Crystal & System & Functional & Remark & Segregation energy from the same sort of site in bulk NiSi (negative if bound) at the most stable site [eV] \\
\hline
substitutional Cl (Ni site) at the (110) twin boundary of NiSi in the MnP structure & 1.47 solutes per nm² of boundary & RPBE & not checked against measurements & -1.16 \\